Calculated properties

We ran HISS on triclinic ordered Sr3Al2As2.5P1.5 (space group P1) (remark: doubtful: it includes the strain energy of another functional's geometry) and found that its mixing enthalpy with respect to C2/c Sr3Al2P4 and C2/c Sr3Al2As4 is -1.174 meV atom⁻¹.
We ran r2SCAN+D3(BJ) on AgNCO (space group P21/m) and found that its lowest optical-branch frequency at the BZ center (negative for an imaginary mode) is 31.00 1/cm.